First-principles data

Li4CoF7 (space group P1) was studied in r²SCAN+U, where its modulus of elasticity in shear equals 26 GPa and its modulus of elasticity equals 65 GPa. Within r2SCAN meta-GGA, Ag2PbS3 (space group P21/c) is found to have a modulus of elasticity in shear of 8 GPa and a modulus of elasticity of 22 GPa. Within r²SCAN+rVV10, CaB2C2 (space group I4/mcm) is found to have a modulus of elasticity in shear of 105 GPa and a modulus of elasticity of 254 GPa. Ni6ScGe4 (space group #166) was studied in r2SCAN meta-GGA, where its modulus of elasticity in shear equals 43 GPa and its modulus of elasticity equals 118 GPa.